Calculated properties

r²SCAN+rVV10 predicts that PbCdSTe (R3m) (under 1 GPa pressure) has a theoretical band gap of 0.36 eV.
MACE-MPA-0 (machine-learned potential) gives Cu2HgSiS3Se (Cm) a bulk modulus of 65 GPa.
PBEsol predicts that V6GaFe (Pm-3) has a volume of 12.6 Å³ per atom.
LDA gives Sc6Zn5In (Cmmm) (fixed Sc6Zn5Al cell) a density of states within about 0.4 eV of the Fermi level of 0.802 states/eV per atom.